PBEsol, fully quasi-harmonic run on ZrAs (Fm-3m) finished: mean linear thermal expansion coefficient at room temperature (full QHA, PBEsol) = 10.9 ppm/K